a mean-field microkinetic model on rev-vdW-DF2 (worse than guessing on published processes) gives thermal ALD of Ru on Ru(0001) from Ru(hfac)2(CO)2, then O3 (doses: 10 Pa for 2 s then 100 Pa for 10 s, with 5 s purges, hfac: hexafluoroacetylacetonate) (remark: this model missed its lab check; the model has no sink for the precursor's carbon, so any that stays limits growth; no growth of Ru, with solid RuO2 favoured; that may be false, as this functional puts deposition too far uphill) a net Ru growth per cycle at 100 °C of 0.00 atoms/nm², a net Ru growth per cycle at 200 °C of 0.00 atoms/nm², a net Ru growth per cycle at 300 °C of 0.00 atoms/nm² and a net Ru growth per cycle at 400 °C of 0.00 atoms/nm².